DFT results

With r²SCAN ΔSCF on HSE06 geometries, we obtain for an added O atom (bonded to 1 Si at 1.62 Å and 2 Hf at 2.14 to 2.30 Å; 0.3 Å into the amorphous SiO2 from the interface) at interstitial O (charge -2; 0.3 Å into the amorphous SiO2 from the interface) in a stack of a-HfO2/a-SiO2 stack (remark: atoms' shifts narrowly missed their lab check; one small model of the interface; includes a wider rearrangement of the stack; atoms move off their sites; includes this model's interface dipole) a core-level O 1s binding-energy shift (relative to the mean line inside the amorphous HfO2 without the defect) of 0.55 eV. Calculations on an O atom (neighbours Ga at 1.82 Å (which has 4 O), In at 2.07 Å (5 O), In at 2.13 Å (5 O); 3.49 Å from the defect) at an O vacancy holding one H (charge +1; as H on metal; the missing O was bonded to 2 In and 2 Zn; nearest metals Zn at 1.7 Å, In at 2.0 Å, In at 2.6 Å, Zn at 2.8 Å and Zn at 3.0 Å) in amorphous InGaZnO_x (In/Ga/Zn molar ratio 5/1/6) with r²SCAN ΔSCF (remark: not checked against measurements; a learned potential made the glass; without the cell's charged background, about 0.2 eV higher per unit of positive charge) yield a core-level O 1s binding-energy shift (relative to its element's mean in the defect-free film) of 0.33 eV.